{"formula": "orthorhombic-I hafnium dioxide", "case": "(010) face, 15.0 Å film", "xc": "r²SCAN+SOC", "remark": "doubtful: it includes the strain energy of another functional's geometry", "surface energy σ [J m⁻²]": 2.1}
{"formula": "Zr6FeCo5", "sg": "Cmmm, No. 65", "case": "(010) face, 13.3 Å film", "xc": "HISS", "remark": "doubtful: it includes the strain energy of another functional's geometry", "surface energy σ [J m⁻²]": 2.2}
{"formula": "Rb2GeClBr3", "sg": "Immm, No. 71", "case": "(100) face, 7.8 Å film", "xc": "HSE06 hybrid DFT", "surface energy σ [J m⁻²]": 0.1}
{"formula": "Y4InSnC2", "sg": "P-6m2", "case": "(11-20) surface, 5.4 Å film", "xc": "DFT (PBEsol)", "surface energy σ [J m⁻²]": 1.3}
{"formula": "ordered Ga0.5Al0.5Bi", "sg": "I-42d, No. 122", "case": "(110) face, 4.5 Å film", "xc": "DFT (PBEsol)", "surface energy σ [J m⁻²]": 0.4}
{"formula": "ordered In0.5Ga0.5As0.25Sb0.75", "sg": "P3m1, No. 156", "case": "(11-20) face, 11.0 Å film", "xc": "r²SCAN+D3(BJ)", "surface energy σ [J m⁻²]": 0.4}
{"formula": "La2PtPd2", "sg": "Immm, No. 71", "case": "(100) face, 12.4 Å film", "xc": "DFT-LDA", "remark": "doubtful: it includes the strain energy of another functional's geometry", "surface energy σ [J m⁻²]": 1.4}
{"formula": "kotulskite (palladium monotelluride)", "case": "(10-10) face, 7.2 Å film", "xc": "DFT (PBEsol)", "surface energy σ [J m⁻²]": 0.5}
{"formula": "ZnGaNO", "sg": "Pmc21, No. 26", "case": "(010) face, 11.2 Å film", "xc": "HSE06 hybrid DFT", "surface energy σ [J m⁻²]": 1.4}
{"formula": "YCuZn", "sg": "P-62m, No. 189", "case": "(10-10) face, 18.3 Å film", "xc": "r2SCAN meta-GGA", "surface energy σ [J m⁻²]": 1.6}
{"formula": "Mo3Zn2N", "sg": "P4132, No. 213", "case": "(001) face, 10.1 Å film", "xc": "r²SCAN+D3(BJ)", "surface energy σ [J m⁻²]": 3.0}
{"formula": "Ti6CuGa2", "sg": "P-62m", "case": "(10-10) surface, 12.6 Å film", "xc": "HSEsol", "remark": "doubtful: it includes the strain energy of another functional's geometry", "surface energy σ [J m⁻²]": 2.4}
{"formula": "YTaN2", "sg": "P63/mmc, No. 194", "case": "(11-20) face, 6.3 Å film", "xc": "r2SCAN meta-GGA", "surface energy σ [J m⁻²]": 2.3}
{"formula": "Ba3SnN", "sg": "P63/mmc", "case": "(11-20) surface, 7.6 Å film", "xc": "vdW-DF3-opt2", "remark": "doubtful: it includes the strain energy of another functional's geometry", "surface energy σ [J m⁻²]": 0.5}
{"formula": "Pd2InAl", "sg": "P4/mmm", "case": "(110) surface, 8.6 Å film", "xc": "r2SCAN meta-GGA", "surface energy σ [J m⁻²]": 1.1}
{"formula": "InGa2As2Sb", "sg": "Imm2, No. 44", "case": "(100) face, 4.2 Å film", "xc": "PET-MAD-S 1.6 (machine-learned potential)", "surface energy σ [J m⁻²]": 0.5}
{"formula": "Zr5GaSn2", "sg": "I4/mcm", "case": "(101) surface, 12.2 Å film", "xc": "SevenNet-l3i5 (machine-learned potential)", "surface energy σ [J m⁻²]": 1.3}
{"formula": "Y2PbTe4", "sg": "C2/m, No. 12", "case": "(001) face, 6.8 Å film", "xc": "DFT-LDA", "remark": "doubtful: it includes the strain energy of another functional's geometry", "surface energy σ [J m⁻²]": 0.6}
{"formula": "VRuIrGa", "sg": "F-43m, No. 216", "case": "(110) face, 8.5 Å film", "xc": "DFT (PBEsol)", "surface energy σ [J m⁻²]": 2.1}
{"formula": "Al5P2Sb3", "sg": "Imm2", "case": "(100) surface, 6.2 Å film", "xc": "MACE-MPA-0 (machine-learned potential)", "surface energy σ [J m⁻²]": 0.5}
{"formula": "Pt4Ni5", "sg": "C2/m, No. 12", "case": "(110) face, 13.3 Å film", "xc": "r2SCAN meta-GGA", "surface energy σ [J m⁻²]": 2.3}
{"formula": "TiV2WN2", "sg": "Imm2, No. 44", "case": "(100) face, 5.9 Å film", "xc": "DFT (PBEsol)", "surface energy σ [J m⁻²]": 2.3}
{"formula": "ordered Hg0.2Zn0.8S0.6Te0.4", "sg": "R3m, No. 160", "case": "(11-20) face, 4.1 Å film", "xc": "SevenNet-l3i5 (machine-learned potential)", "surface energy σ [J m⁻²]": 0.1}
{"formula": "YSc4", "sg": "I4/mmm, No. 139", "case": "(110) face, 4.7 Å film", "xc": "rev-vdW-DF2", "remark": "doubtful: it includes the strain energy of another functional's geometry", "surface energy σ [J m⁻²]": 1.2}
{"formula": "MgLa2O4", "sg": "Cmce", "case": "(110) surface, 10.0 Å film", "xc": "LAK", "remark": "doubtful: it includes the strain energy of another functional's geometry", "surface energy σ [J m⁻²]": 1.5}
{"formula": "BaAu3Si", "sg": "I4mm, No. 107", "case": "(100) face, 4.7 Å film", "xc": "HSE06 hybrid DFT", "remark": "doubtful: it includes the strain energy of another functional's geometry", "surface energy σ [J m⁻²]": 0.7}
{"formula": "Sc2Pd2Sn", "sg": "P4/mbm, No. 127", "case": "(100) face, 11.2 Å film", "xc": "rev-vdW-DF2", "remark": "doubtful: it includes the strain energy of another functional's geometry", "surface energy σ [J m⁻²]": 1.5}
{"formula": "GaI2", "sg": "C2", "case": "(100) surface, 8.2 Å film", "xc": "r2SCAN meta-GGA", "surface energy σ [J m⁻²]": 0.1}
{"formula": "PtNi2Cu3", "sg": "R-3m", "case": "(0001) surface, 18.8 Å film", "xc": "EAM (force field)", "surface energy σ [J m⁻²]": 2.0}
{"formula": "scheelite-type scandium orthovanadate", "case": "(001) face, 10.5 Å film", "xc": "DFT-LDA", "remark": "doubtful: it includes the strain energy of another functional's geometry", "surface energy σ [J m⁻²]": 0.9}
{"formula": "Ba2SnBi2", "sg": "P4/mbm, No. 127", "case": "(100) face, 21.0 Å film", "xc": "r²SCAN+SOC", "remark": "doubtful: it includes the strain energy of another functional's geometry", "surface energy σ [J m⁻²]": 0.3}
{"formula": "LiFeAl2O6", "sg": "C2/m, No. 12", "case": "(010) face, 16.8 Å film", "xc": "r2SCAN meta-GGA", "remark": "not the ground state", "surface energy σ [J m⁻²]": 1.6}